First-principles data

## chalcopyrite MgSb₂Si
HSE06 results
net magnetic moment μ: 0.00 Bohr magnetons per atom